First-principles data

tetragonal (P42/nmc) phase of ZrO2 with cation-site La on 3.12% of cation sites and anion-site F on 1.56% of anion sites, zero stress, one Zr31LaO63F special quasirandom structure (SQS) by LDA (remark: the same calculation in r2SCAN+rVV10 missed its lab check) => mean static dielectric constant at fixed strain 41.0, minimum principal static dielectric constant (clamped, constant strain) 21.1, intermediate principal component of the static permittivity tensor (clamped) 50.0, largest eigenvalue of the static dielectric tensor at fixed strain 51.8